| compound | space group | case | method | remark | result |
|---|---|---|---|---|---|
| Al-O bond scission in Al(OH)2(H2O)-OSi(OH)3 (Al silicate cluster model) by H2O2 in water without O-O bond cleavage | - | 3 extra explicit H2O, [etchant] = 1 M, incoming ligand coordinates to the metal first | ωB97M-V/SMD//B3LYP-D4 | this method missed its lab check; includes the metal's uptake of water; the metal may hold too few waters; forms with a further bridge, which can be much lower, were left out | Gibbs energy of the third intermediate relative to the separated reactants (with the bond whole and a new group other than water on the metal, 25 °C) 31.9 kJ/mol; Gibbs energy of the fourth transition state relative to the separated reactants (Al-O breaks, 25 °C) 49.7 kJ/mol; Gibbs energy of the product complex relative to the separated reactants (25 °C) 22.2 kJ/mol |
| In-Ga-Zn oxide (amorphous, 2:1:2 metal atomic ratio) | - | O atom (bonded to 2 In and 2 Ga; 2.43 Å from the defect) at an O vacancy (charge 0; the missing O was bonded to 1 In and 2 Ga; nearest metals Ga at 1.2 Å, In at 1.9 Å, Ga at 2.1 Å, Ga at 3.3 Å and Zn at 3.4 Å) | r²SCAN | not checked against measurements; a learned potential made the glass; it may ionize in a larger cell; with the core hole its sign may differ | initial-state O 1s binding-energy shift (relative to its element's mean in the defect-free film) -0.10 eV; initial-state O 1s binding-energy shift (relative to the same atom without the defect) 0.39 eV |
| gas-phase dissociative ionization e⁻ + GeCl3(NHtBu) → GeCl3⁺ + NHtBu + 2 e⁻ | - | - | B2GP-PLYP-D3(BJ)//ωB97X-D3(BJ) | not checked against measurements | thermochemical threshold energy at 0 K 11.92 eV |
| neutral Mg atom interacting with a neutral I atom in vacuum | - | lowest state found, E(AB) − E(A) − E(B) | scalar-relativistic LDA | not checked against measurements | interaction energy (1.1 Å apart) 73.11 eV; interaction energy (1.2 Å apart) 50.13 eV; interaction energy (1.3 Å apart) 34.87 eV; interaction energy (1.4 Å apart) 24.19 eV; interaction energy (1.5 Å apart) 16.43 eV; interaction energy (1.6 Å apart) 10.73 eV |
| bare Mo(110) | - | reaction [C5H14NSi]* + GaMe3 → Me* + [C5H14NSi]GaMe2* (GaMe3 = trimethylgallium) at a full inhibitor layer of (dimethylamino)trimethylsilane (bound by SiMe3(NMe2) → SiC5H14N* + ½ H2; 2.0 per nm²), 1.54 nm² cell, gas at 10 Pa | transition-state theory on rev-vdW-DF2//r2SCAN+rVV10 | not checked against measurements; from a constrained structure, not a true saddle; the product can fall back, so it assumes a further step that takes 1 s; with estimated vibrations | log10 of the net rate per site in s⁻¹, ignoring competing reactions (150 °C) -16.9; log10 of the net rate per site in s⁻¹, ignoring competing reactions (250 °C) -16.4; log10 of the net rate per site in s⁻¹, ignoring competing reactions (350 °C) -16.1 |
| CO* ⟶ C* + O* on NiSi2(111) with Si termination | - | - | r2SCAN+rVV10//rev-vdW-DF2 | not checked against measurements | reaction energy (each species adsorbed separately) 0.91 eV |
| the gas-phase reaction ZnI2 + H2O → ZnI(OH) + HI | - | - | transition-state theory on PBE0-D3(BJ)//ωB97M-V | not checked against measurements; the saddle lies below the separated products; the barrier from the reactants' complex may be much higher | log10 of the rate per molecule in s⁻¹ under 100 Pa of the co-reactant (200 °C) -5.5; log10 of the rate per molecule in s⁻¹ under 100 Pa of the co-reactant (300 °C) -3.8; log10 of the rate per molecule in s⁻¹ under 100 Pa of the co-reactant (400 °C) -2.6 |
| glassy Ta2O5 | - | one Ar atom, passing through a ring of 5 Ta and 5 O at one periodic cell's bottleneck, centred 0.56 Å from the nearest atom of the undisturbed structure, closest contact 2.55 Å between Ar of the gas and O of the glass | r2SCAN+rVV10 | a learned potential made the glass; bonds of the glass change | length of the hop over the barrier 2.7 Å; largest net move of an atom of the glass in the hop over the barrier 1.0 Å; barrier of that single hop from its shallower side (at coarser settings) 0.37 eV; barrier of that single hop from its deeper side (at coarser settings) 0.85 eV |
| gas-phase abstraction pathway from TiI4 + CH3 to TiI3 + CH3I | - | - | ωB97M-V//ωB97X-D3(BJ) | this method missed its lab check on activation energies | activation enthalpy at 298 K (from separated reactants, doublet path) 21.8 kJ/mol |
| ζ-Nb2O5 | - | Ta interstitial, at the chemical-potential limit giving the lowest formation energy, Δμ(Ta) = -2.84 eV (elemental reference) | r2SCAN with HSE06 band edges | a lower state may be missing; the guest may have taken a host atom's site; not checked against measurements | formation energy with Fermi level at valence band top (charge +3) -8.98 eV |
| rearranged form of fluorinated monoclinic ZrO2(-111), with F, after adsorbing 4.5 HF per nm² | - | reaction HF(g) → HF(surface, split or whole), 1.33 nm² cell | rev-vdW-DF2//r2SCAN+rVV10 | not checked against measurements; a rebuilt layer, which a real surface needn't reach | mean reaction energy (from zero up to this coverage) -0.92 eV; mean reaction energy (from 3.0 per nm² up to this coverage) -1.20 eV |
| SiO2(101) (α-cristobalite, single SiOH: 4.9 nm⁻²) | - | surface O atom (bonded to H, and to Ge of the adsorbate; accepting an H bond from O, donating an H bond to O; 1.4 Å above the adsorbate-free surface's top heavy atom) beside reacted GeF4 (split into F3GeHO (with OH from the slab, with no bond to the surface) and F (on Si)), 0.61 nm⁻² coverage | HSE06 ΔSCF on r2SCAN+rVV10 geometries | its lab check passed, but had no case like this; other products may be lower | core-level O 1s binding energy (from the vacuum level of the adsorbate-free surface, calibrated to one measured line) 538.78 eV; core-level O 1s binding-energy shift (relative to the substrate's own line) 0.83 eV |
| zinc-blende Ge0.5Si0.5 | F-43m | Ge-site Li | r2SCAN with HSE06 band edges | not converged with the cell's size; may be too deep; only probably shallow | transition level above valence band (0/-1) 0.11 eV; transition level below conduction band (0/-1) 0.98 eV |
| AlH2I adsorbed on the (110) facet of Al3Ti with Al as the terminating layer | - | - | rev-vdW-DF2 | this method missed its lab check | adsorption energy (negative if bound) -2.06 eV; formation energy (against Al(s), HI(g) and H2(g)) -2.12 eV |
| PtZrGe | Pnma | after r2SCAN structural relaxation, unit cell with b < a < c | HSE | its Fermi surface is small, so slight doping could change this greatly | ballistic conductance per area (across the (111) plane) 0.0450 ×10¹⁵ S/m² |
| the reaction SiI2* → SiI* + I* on Si-terminated C54-TiSi2(111) | - | - | rev-vdW-DF2 | this method missed its lab check | activation barrier from the adsorbed reactant 0.41 eV; energy of the transition state relative to the gas-phase reactant -1.81 eV |